DFT results

Task: estimate the rSCAN result for Nb6Mn4AgPd in I4/mmm (remark: doubtful: it includes the strain energy of another functional's geometry).
Answer: formation energy referenced to the P4/mmm phases of Nb3Mn2Pd and Nb3Mn2Ag 3.304 meV per atom